Simulation summary

We ran HSE06 ΔSCF on r²SCAN+rVV10 geometries on an N atom (bonded to 3 C, and to Hf of the surface) of intact adsorbed NMe3 on pristine monoclinic HfO₂(-111) (coverage 0.76 per nm²) (remark: its lab check passed, but had no case like this) and found that its N 1s core-level binding energy (CLBE, from the surface's pre-adsorption vacuum level, aligned to one measured peak) is 405.59 eV. When an N atom (in C2H8N, which has no bond to the surface; bonded to 2 H and 2 C; donating 2 H bonds to O) of reacted HNMe2 (turned into C2H8N (with H from the slab, with no bond to the surface)) on α-quartz SiO₂(10-10) with 7.6 vicinal OH/nm² (coverage 0.76 per nm²) is calculated with r²SCAN ΔSCF on r²SCAN+rVV10 geometries (remark: its lab check passed, but had no case like this; other products may be lower), the N 1s core-level binding energy (CLBE, from the surface's pre-adsorption vacuum level, aligned to one measured peak) is 407.08 eV. When a surface N atom (bonded to 2 Si, and to Si of the adsorbate; 0.1 Å below the adsorbate-free surface's top heavy atom; one of 2 alike) beside intact adsorbed Si2Cl6 on beta-Si₃N₄ (0001) (clean surface) (coverage 0.67 per nm²) is calculated with r²SCAN ΔSCF on r²SCAN+rVV10 geometries (remark: its lab check passed, but had no case like this; the surface is metastable, as it has a lower form; partly dissociated, with a bond stretched by over 18%; at best metastable, as a reacted form is lower), the N 1s core-level binding energy (CLBE, from the surface's pre-adsorption vacuum level, aligned to one measured peak) is 402.81 eV, the N 1s relative binding energy (substrate line set to zero) is 0.18 eV, the N 1s CLS in the initial-state approximation, relative to the substrate peak is 0.46 eV and the N 1s final-state shift vs. the substrate line is -0.28 eV.